DFT results

Calculations on the reaction Al* + 3 F* → Al vacancy + AlF3(g) at a top Al atom (originally bonded to 5 F) on (11-20)-oriented α-AlF3 (periodic surface cell, 1.39 nm² in area) with ωB97M-V//r²SCAN+rVV10 (remark: not checked against measurements) yield an E_des(etch product) of 4.06 eV.
With r²SCAN+rVV10, we obtain for the reaction AlBr2* + F* → Al vacancy + AlFBr2(g) at a top Al atom (originally bonded to 3 F and 3 O) on surface-fluorinated α-Al2O3(0001), 10.2 F nm⁻² (1.37 nm² cell of a rebuilt version of the surface) (remark: not checked against measurements; the starting site has a lower form; the surface has many rebuilt forms, and lower ones may exist) an E_des(etch product) of 4.54 eV.